1. tetragonal SrHfO3 in I4/mcm, tetragonal, ε_biax = -1.5% in the (110) plane: r²SCAN lattice constant a 5.724 Å, lattice constant c 8.170 Å, density 7.797 g/cm³, mean distance to the nearest neighbour 2.161 Å, shortest distance from O to its first shell of neighbours 2.042 Å, longest distance from O to its first shell of neighbours 2.092 Å [experiment: unstrained SrHfO3 (perovskite): density 7.74 g/cm³ (from unit-cell volume)]